LAK on r2SCAN geometries run on low-density amorphous InGaZnO₄ (4.75 g/cm³), O atom (bonded to 2 In and 1 Zn; 3.26 Å from the defect) at an O vacancy (charge 0; the missing O was bonded to 3 In; nearest metals In at 1.9 Å, In at 2.1 Å, In at 2.4 Å, Ga at 3.3 Å and Ga at 3.6 Å) (remark: such values missed their lab check; a learned potential made the glass) finished: ¹⁷O quadrupolar coupling constant C_Q = 5.07 MHz